DFT results

Q: What does HISS give for a Si vacancy near the interface of Si3N4 on Si(001) (2.5 Å into the Si from interface 1, at a site bonded to 4 Si) (remark: one site in one model; shallow levels aren't counted; includes a wider rearrangement of the stack; the carrier is trapped on other atoms nearby; its rebonding leaves an atom further out short of a bond)?
A: The stable charge with the Fermi level at the VBM of Si is 1 e and the stable charge with the Fermi level at the CBM of Si is -2 e.

Q: What does HSE06 give for B incorporated in place of trivalent Si (bonded to three Si) near the interface of the HfSiO4/Si(001) stack (0.6 Å deep in Si, interface 2, bottom Si(001)/HfSiO4 interface) (remark: one site in one model; shallow levels aren't counted)?
A: The stable charge with the Fermi level at the VBM of Si is 0.00 e and the stable charge with the Fermi level at the CBM of Si is -1 e.

Task: estimate the r2SCAN result for H interstitial near the Si(001) interface with HfO2 (0.8 Å into the amorphous HfO2 from interface 2, the lower (001) face of Si against HfO2, bonded to 1 O at charge +1, bonded to 2 Hf at charge -1) (remark: one site in one model; shallow levels aren't counted; its depth differs with its charge).
Answer: stable charge with the Fermi level at the VBM of Si 1 e and stable charge with the Fermi level at the CBM of Si -1 e

Task: estimate the HSE06 result for a regular Si-Si bond with an added N atom near the Si4O5N2/Si(001) interface (at a depth of 1.0 Å in the Si from interface 1) (remark: one site in one model; shallow levels aren't counted).
Answer: stable charge with the Fermi level at the VBM of Si 0.00 e and stable charge with the Fermi level at the CBM of Si -1 e

Q: What does TASK give for a V_Si defect near SiO2-covered Si(001) (model 3) (Δz = 4.9 Å into Si from interface 1, site with coordination 4 (all Si)) (remark: one site in one model; shallow levels aren't counted; a nearby site is lower; a lower state of another sort isn't counted; a broken-symmetry spin state)?
A: The stable charge with the Fermi level at the VBM of Si is 0.00 e and the stable charge with the Fermi level at the CBM of Si is -2 e.